Computed values

HfZrW$_{4}$Mo$_{2}$C$_{6}$ in Pm
functional: PET-OMat-S (machine-learned potential)
arithmetic mean of the Voigt and Reuss shear moduli: 126.2 GPa
Young's modulus (Voigt–Reuss–Hill average): 330.3 GPa
ν$_{H}$: 0.308
aggregate compressional wave velocity V$_{P}$: 6.005 km s⁻¹
polycrystalline transverse sound velocity: 3.161 km s⁻¹
θ$_{D}$ from elastic constants: 460.7 K

CsRbF$_{4}$ in I4$_{1}$/amd
functional: PBEsol
arithmetic mean of the Voigt and Reuss shear moduli: 14.10 GPa
Young's modulus (Voigt–Reuss–Hill average): 34.91 GPa
maximum zone-centre vibrational frequency of the computational cell: 379.6 1/cm
relative energy E$_{rel}$ (reference: Cmmm ordering): -37.04 meV atom⁻¹
ν$_{H}$: 0.238
aggregate compressional wave velocity V$_{P}$: 3.080 km s⁻¹

RbLiMgSe$_{2}$ in I-4m2
functional: SevenNet-0 (machine-learned potential)
arithmetic mean of the Voigt and Reuss shear moduli: 9.69 GPa
Young's modulus (Voigt–Reuss–Hill average): 25.07 GPa
stiffness matrix element C11: 48.92 GPa
stiffness matrix element C12: 8.88 GPa
stiffness matrix element C13: 9.57 GPa
stiffness matrix element C33: 31.34 GPa

KMg4Bi3 in P4/mmm
functional: PBEsol
arithmetic mean of the Voigt and Reuss shear moduli: 8.48 GPa
Young's modulus (Voigt–Reuss–Hill average): 22.68 GPa
stiffness matrix element C11: 55.70 GPa
stiffness matrix element C12: 9.18 GPa
stiffness matrix element C13: 11.17 GPa

AlInSi$_{2}$O$_{6}$ in P312
functional: MACE-MPA-0+D3(BJ) (machine-learned potential)
remark: doubtful: the cell is unstable against strain in DFT
arithmetic mean of the Voigt and Reuss shear moduli: 21.78 GPa
Young's modulus (Voigt–Reuss–Hill average): 56.91 GPa
stiffness matrix element C11: 234.1 GPa
stiffness matrix element C12: 90.62 GPa
stiffness matrix element C13: 4.80 GPa
stiffness matrix element C33: 23.25 GPa

C2N2S3 in Pnma
functional: SevenNet-l3i5+D3(BJ) (machine-learned potential)
remark: doubtful: it relaxed to a cell whose proportions differ from the given one's by over 8%
arithmetic mean of the Voigt and Reuss shear moduli: 5.23 GPa
Young's modulus (Voigt–Reuss–Hill average): 13.28 GPa
ν$_{H}$: 0.269

K$_{2}$Li$_{2}$HfS$_{4}$ in C2/m, using the K$_{2}$Li$_{2}$HfSe$_{4}$ cell parameters
functional: PET-OMAD-S+D3(BJ) (machine-learned potential)
arithmetic mean of the Voigt and Reuss shear moduli: 17.61 GPa
Young's modulus (Voigt–Reuss–Hill average): 41.73 GPa
ν$_{H}$: 0.185
aggregate compressional wave velocity V$_{P}$: 3.699 km s⁻¹
polycrystalline transverse sound velocity: 2.300 km s⁻¹
θ$_{D}$ from elastic constants: 268.9 K

InCuSb in F-43m
functional: SevenNet-0 (machine-learned potential)
arithmetic mean of the Voigt and Reuss shear moduli: 6.71 GPa
Young's modulus (Voigt–Reuss–Hill average): 19.41 GPa
stiffness matrix element C11: 70.26 GPa
stiffness matrix element C12: 53.98 GPa
stiffness matrix element C44: 5.90 GPa
ν$_{H}$: 0.446

Cs$_{2}$NaP in P6$_{3}$/mmc, using the Rb$_{2}$NaP cell parameters
functional: r2SCAN
arithmetic mean of the Voigt and Reuss shear moduli: 11.85 GPa
Young's modulus (Voigt–Reuss–Hill average): 30.85 GPa
stiffness matrix element C11: 39.29 GPa
stiffness matrix element C12: 20.28 GPa
stiffness matrix element C13: 18.19 GPa

TaTiIr$_{6}$ in P-6m2
functional: MACE-MPA-0 (machine-learned potential)
arithmetic mean of the Voigt and Reuss shear moduli: 155.4 GPa
Young's modulus (Voigt–Reuss–Hill average): 405.5 GPa
stiffness matrix element C11: 611.9 GPa
stiffness matrix element C12: 250.9 GPa
stiffness matrix element C13: 209.3 GPa
stiffness matrix element C33: 555.6 GPa

Na$_{2}$MgSiS$_{4}$ in I-42m, using the Na$_{2}$MgGeS$_{4}$ cell parameters
functional: PET-MAD-S 1.6+D3(BJ) (machine-learned potential)
arithmetic mean of the Voigt and Reuss shear moduli: 16.21 GPa
Young's modulus (Voigt–Reuss–Hill average): 42.02 GPa
stiffness matrix element C11: 51.84 GPa
stiffness matrix element C12: 23.17 GPa
stiffness matrix element C13: 13.87 GPa
stiffness matrix element C33: 115.7 GPa

In$_{5}$AlP$_{4}$Sb$_{2}$ in Pmm2
functional: PET-OMat-S (machine-learned potential)
arithmetic mean of the Voigt and Reuss shear moduli: 27.54 GPa
Young's modulus (Voigt–Reuss–Hill average): 70.10 GPa
ν$_{H}$: 0.273
hardness (Vickers, empirical estimate): 4.158 GPa
aggregate compressional wave velocity V$_{P}$: 4.327 km s⁻¹
polycrystalline transverse sound velocity: 2.418 km s⁻¹

CdZn5S5Se in P3m1
functional: Stillinger-Weber (force field)
arithmetic mean of the Voigt and Reuss shear moduli: 31.66 GPa
Young's modulus (Voigt–Reuss–Hill average): 84.03 GPa
stiffness matrix element C11: 124.6 GPa
stiffness matrix element C12: 57.72 GPa
stiffness matrix element C13: 57.58 GPa
stiffness matrix element C33: 134.6 GPa

C14 Mo$_{2}$Co$_{3}$Si, using the Mn$_{2}$Co$_{3}$Si cell parameters
functional: PET-OMat-S (machine-learned potential)
arithmetic mean of the Voigt and Reuss shear moduli: 141.7 GPa
Young's modulus (Voigt–Reuss–Hill average): 356.2 GPa
stiffness matrix element C11: 448.7 GPa
stiffness matrix element C12: 138.0 GPa
stiffness matrix element C13: 142.9 GPa
stiffness matrix element C33: 449.7 GPa

Sn$_{3}$CuNi$_{2}$ in R-3c, using the Sn$_{3}$CuAg$_{2}$ cell parameters
functional: SevenNet-l3i5 (machine-learned potential)
arithmetic mean of the Voigt and Reuss shear moduli: 17.54 GPa
Young's modulus (Voigt–Reuss–Hill average): 42.68 GPa
stiffness matrix element C11: 45.52 GPa
stiffness matrix element C12: 15.60 GPa
stiffness matrix element C13: 11.89 GPa
stiffness matrix element C33: 56.64 GPa

Sn$_{2}$Ge$_{3}$Se$_{3}$Te$_{2}$ in R-3m
functional: PET-MAD-S 1.6 (machine-learned potential)
arithmetic mean of the Voigt and Reuss shear moduli: 30.08 GPa
Young's modulus (Voigt–Reuss–Hill average): 75.41 GPa
stiffness matrix element C11: 88.91 GPa
stiffness matrix element C12: 27.47 GPa
stiffness matrix element C13: 37.19 GPa
stiffness matrix element C33: 77.12 GPa

Sr$_{2}$TeCl$_{2}$ in R-3m, using the Sr$_{2}$TeBr$_{2}$ cell parameters
functional: r²SCAN+D3(BJ)
arithmetic mean of the Voigt and Reuss shear moduli: 5.44 GPa
Young's modulus (Voigt–Reuss–Hill average): 12.44 GPa
stiffness matrix element C11: 41.15 GPa
stiffness matrix element C12: 8.11 GPa
stiffness matrix element C13: -0.71 GPa

LaTiPt$_{2}$Ge$_{2}$ in P-3m1
functional: SevenNet-l3i5 (machine-learned potential)
arithmetic mean of the Voigt and Reuss shear moduli: 24.96 GPa
Young's modulus (Voigt–Reuss–Hill average): 69.86 GPa
stiffness matrix element C11: 188.1 GPa
stiffness matrix element C12: 124.9 GPa
stiffness matrix element C13: 82.66 GPa
stiffness matrix element C33: 129.8 GPa

Mo$_{4}$Mn$_{5}$CrFe$_{2}$ in C2/m
functional: SevenNet-l3i5 (machine-learned potential)
arithmetic mean of the Voigt and Reuss shear moduli: 75.92 GPa
Young's modulus (Voigt–Reuss–Hill average): 202.9 GPa
ν$_{H}$: 0.337
aggregate compressional wave velocity V$_{P}$: 5.798 km s⁻¹
polycrystalline transverse sound velocity: 2.877 km s⁻¹
θ$_{D}$ from elastic constants: 415.3 K

Ni$_{4}$AgCu in Amm2
functional: EAM (force field)
arithmetic mean of the Voigt and Reuss shear moduli: 39.11 GPa
Young's modulus (Voigt–Reuss–Hill average): 106.1 GPa
ν$_{H}$: 0.356
aggregate compressional wave velocity V$_{P}$: 4.404 km s⁻¹
polycrystalline transverse sound velocity: 2.082 km s⁻¹
θ$_{D}$ from elastic constants: 300.9 K

CdHg$_{4}$SeTe$_{4}$ in Imm2
functional: Stillinger-Weber (force field)
arithmetic mean of the Voigt and Reuss shear moduli: 16.12 GPa
Young's modulus (Voigt–Reuss–Hill average): 43.09 GPa
ν$_{H}$: 0.337
aggregate compressional wave velocity V$_{P}$: 2.924 km s⁻¹
polycrystalline transverse sound velocity: 1.450 km s⁻¹
θ$_{D}$ from elastic constants: 151.7 K

Mg$_{2}$AgAl in P6$_{3}$/mmc
functional: SevenNet-l3i5 (machine-learned potential)
arithmetic mean of the Voigt and Reuss shear moduli: 12.98 GPa
Young's modulus (Voigt–Reuss–Hill average): 35.91 GPa
stiffness matrix element C11: 80.62 GPa
stiffness matrix element C12: 58.67 GPa
stiffness matrix element C13: 27.67 GPa
stiffness matrix element C33: 77.82 GPa

MgCd$_{2}$WN$_{4}$ in I-42m
functional: PET-MAD-S 1.6 (machine-learned potential)
arithmetic mean of the Voigt and Reuss shear moduli: 47.59 GPa
Young's modulus (Voigt–Reuss–Hill average): 126.1 GPa
stiffness matrix element C11: 159.8 GPa
stiffness matrix element C12: 94.85 GPa
stiffness matrix element C13: 100.7 GPa
stiffness matrix element C33: 171.8 GPa

Fe$_{3}$Al$_{3}$Si in R-3m
functional: PET-OMat-S (machine-learned potential)
arithmetic mean of the Voigt and Reuss shear moduli: 101.1 GPa
Young's modulus (Voigt–Reuss–Hill average): 253.0 GPa
stiffness matrix element C11: 327.1 GPa
stiffness matrix element C12: 110.5 GPa
stiffness matrix element C13: 85.30 GPa
stiffness matrix element C33: 310.4 GPa

FeCo$_{2}$Ge$_{4}$ in C2/m
functional: MACE-MPA-0 (machine-learned potential)
arithmetic mean of the Voigt and Reuss shear moduli: 49.20 GPa
Young's modulus (Voigt–Reuss–Hill average): 123.5 GPa
ν$_{H}$: 0.255
aggregate compressional wave velocity V$_{P}$: 4.485 km s⁻¹
polycrystalline transverse sound velocity: 2.572 km s⁻¹
θ$_{D}$ from elastic constants: 346.4 K

Al2SSeTe in Cm, on the lattice of Ga2SSeTe
functional: PBEsol
arithmetic mean of the Voigt and Reuss shear moduli: 18.28 GPa
Young's modulus (Voigt–Reuss–Hill average): 45.39 GPa
ν$_{H}$: 0.242
aggregate compressional wave velocity V$_{P}$: 3.774 km s⁻¹
polycrystalline transverse sound velocity: 2.202 km s⁻¹

Rb$_{2}$CdPb in Cmcm
functional: PET-MAD-S 1.6 (machine-learned potential)
arithmetic mean of the Voigt and Reuss shear moduli: 5.36 GPa
Young's modulus (Voigt–Reuss–Hill average): 13.82 GPa
ν$_{H}$: 0.290
aggregate compressional wave velocity V$_{P}$: 1.972 km s⁻¹
polycrystalline transverse sound velocity: 1.073 km s⁻¹
θ$_{D}$ from elastic constants: 101.1 K

BeCdSiO$_{4}$ in I-4, using the BeCdGeO$_{4}$ cell parameters
functional: PBEsol
arithmetic mean of the Voigt and Reuss shear moduli: 53.72 GPa
Young's modulus (Voigt–Reuss–Hill average): 134.8 GPa
stiffness matrix element C11: 182.8 GPa
stiffness matrix element C12: 65.05 GPa
stiffness matrix element C13: 65.98 GPa

TaCo in R-3m
functional: EAM (force field)
remark: doubtful: it relaxed to a cell whose proportions differ from the given one's by over 8%
arithmetic mean of the Voigt and Reuss shear moduli: 51.75 GPa
Young's modulus (Voigt–Reuss–Hill average): 142.4 GPa
ν$_{H}$: 0.376
aggregate compressional wave velocity V$_{P}$: 4.279 km s⁻¹
polycrystalline transverse sound velocity: 1.905 km s⁻¹
θ$_{D}$ from elastic constants: 265.8 K

CsTl$_{2}$NbTe$_{4}$ in I-42m
functional: PET-OMAD-S (machine-learned potential)
arithmetic mean of the Voigt and Reuss shear moduli: 4.85 GPa
Young's modulus (Voigt–Reuss–Hill average): 13.19 GPa
stiffness matrix element C11: 39.63 GPa
stiffness matrix element C12: 9.14 GPa
stiffness matrix element C13: 4.32 GPa
stiffness matrix element C33: 29.09 GPa

BaMn$_{2}$NP in Cmcm
functional: MACE-MPA-0 (machine-learned potential)
remark: not the ground state
arithmetic mean of the Voigt and Reuss shear moduli: 50.30 GPa
Young's modulus (Voigt–Reuss–Hill average): 115.8 GPa
ν$_{H}$: 0.152
aggregate compressional wave velocity V$_{P}$: 4.478 km s⁻¹
polycrystalline transverse sound velocity: 2.870 km s⁻¹
θ$_{D}$ from elastic constants: 373.3 K

Ni2AuAgIn2 in Amm2
functional: MACE-MPA-0 (machine-learned potential)
arithmetic mean of the Voigt and Reuss shear moduli: 34.94 GPa
Young's modulus (Voigt–Reuss–Hill average): 92.04 GPa
ν$_{H}$: 0.317
aggregate compressional wave velocity V$_{P}$: 3.699 km s⁻¹
polycrystalline transverse sound velocity: 1.914 km s⁻¹
θ$_{D}$ from elastic constants: 239.4 K